ScMg2TaS6 (Fm-3m) was studied in PBEsol, where its volume per atom equals 22.2 Å^3/atom.